Formula & Case & Functional & I 3d5/2 core-level shift (CLS) from the line of I bound to H in gas-phase HI [eV] \\
\hline
gaseous tin tetraiodide (SnI4) & I atom (bonded to Sn; one of 4 alike), isolated-molecule calculation & all-electron r²SCAN ΔSCF on r²SCAN+rVV10 geometries & -1.11 \\